First-principles data

| Crystal | Symmetry | System | Method | Formation energy [eV] |
|---|---|---|---|---|
| orthorhombic AgMg2InSe4 | Pmn21, #31 | neutral missing Ag atom, Ag-rich limit | r2SCAN+rVV10 | 1.41 |
| orthorhombic SnVO4 | Cmmm, #65 | neutral missing vanadium atom, V-rich limit | r2SCAN+U | 8.42 |